At the PET-OMat-S (machine-learned potential) level, In₃La [No. 221] shows a G_VRH of 25.10 GPa, an isotropic Young's modulus in the Voigt–Reuss–Hill (VRH) scheme of 64.06 GPa, a C11 of 79.17 GPa, a C12 of 31.98 GPa and a C44 of 26.15 GPa.